First-principles data

Fe4Pt3Mn in #47 was studied in DFT-r2SCAN, where its formation enthalpy equals -0.3 eV atom⁻¹. Ag8Sn in #139 was studied in SOGGA11, where its formation enthalpy equals 0.0 eV atom⁻¹. LiZrRhPb in #216 was studied in PET-OMat-S (machine-learned potential), where its formation enthalpy equals -0.5 eV atom⁻¹. Na2TaBiS6 in #148 was studied in DFT-PBEsol, where its formation enthalpy equals -0.6 eV atom⁻¹. Within DFT-PBEsol, B2PSb in #26 is found to have a formation enthalpy of 0.0 eV atom⁻¹. Ga7P6Sb in #160 was studied in DFT-PBEsol, where its formation enthalpy equals -0.3 eV atom⁻¹. Sc3HfN4 in #65 was studied in DFT-PBEsol, where its formation enthalpy equals -2.1 eV atom⁻¹. Cu3PSSe3 in #8 was studied in DFT-HSE06, where its formation enthalpy equals -0.3 eV atom⁻¹. Hf2Ga3 in #63 was studied in optPBE-vdW (remark: doubtful: it includes the strain energy of another functional's geometry), where its formation enthalpy equals -0.3 eV atom⁻¹. In3TiSn2O6 in #15 was studied in MACE-MPA-0 (machine-learned potential), where its formation enthalpy equals -1.5 eV atom⁻¹. Within DFT-PBEsol, TiTaO4 in #36 is found to have a formation enthalpy of -2.8 eV atom⁻¹. Within OFR2, MoRuAl in #187 is found to have a formation enthalpy of -0.1 eV atom⁻¹. Within MS2, Ca4Sn3O10 in I4/mmm (remark: doubtful: it includes the strain energy of another functional's geometry) is found to have a formation enthalpy of -2.4 eV atom⁻¹. Within DFT-r2SCAN, VWSi2C4 in #156 is found to have a formation enthalpy of 0.0 eV atom⁻¹. Within PET-MAD-S 1.6 (machine-learned potential), ZrTaCSn in P3m1 is found to have a formation enthalpy of -0.7 eV atom⁻¹. Within DFT-r2SCAN, Nb8CuNi3In12 in R-3m is found to have a formation enthalpy of 0.0 eV atom⁻¹. Within DFT-PBEsol, ψ-Au3In2 is found to have a formation enthalpy of -0.2 eV atom⁻¹. Within DFT-PBEsol, HfFeH in #51 is found to have a formation enthalpy of -0.4 eV atom⁻¹. Sr2LaTaO6 in #148 was studied in DFT-HSE06, where its formation enthalpy equals -3.2 eV atom⁻¹. PbHgSeTe in #156 was studied in MS2 (remark: doubtful: it includes the strain energy of another functional's geometry), where its formation enthalpy equals -0.1 eV atom⁻¹. Within SOGGA, CaAgSn2 in #129 is found to have a formation enthalpy of -0.4 eV atom⁻¹. Within DFT-HSE06, ZrCrAl6 in #123 (remark: doubtful: it includes the strain energy of another functional's geometry) is found to have a formation enthalpy of -0.3 eV atom⁻¹. NaPtO6I in #149 was studied in DFT-r2SCAN, where its formation enthalpy equals -0.8 eV atom⁻¹. FeSi5 in #140 was studied in DFT-r2SCAN, where its formation enthalpy equals 0.2 eV atom⁻¹. Within SCAN+rVV10, HSbTe2 in #12 is found to have a formation enthalpy of 0.1 eV atom⁻¹. MgSn2Cl6 in C2/m was studied in r²SCAN+rVV10, where its formation enthalpy equals -1.5 eV atom⁻¹. Within PET-OMat-S (machine-learned potential), V2Co3 in Cmcm is found to have a formation enthalpy of -0.1 eV atom⁻¹. InNiSb in #216 was studied in MS2, where its formation enthalpy equals -0.2 eV atom⁻¹. Within rVV10, Ga3Al5As3Sb5 in #160 (remark: doubtful: it includes the strain energy of another functional's geometry) is found to have a formation enthalpy of -0.2 eV atom⁻¹. Within MACE-MPA-0 (machine-learned potential), IrAlO4 in #109 is found to have a formation enthalpy of -1.8 eV atom⁻¹. Within WC, WIrNi4 in #216 (remark: doubtful: it includes the strain energy of another functional's geometry) is found to have a formation enthalpy of -0.1 eV atom⁻¹. Ti3RhCo4Ir4 in #10 was studied in DFT-PBEsol, where its formation enthalpy equals -0.5 eV atom⁻¹.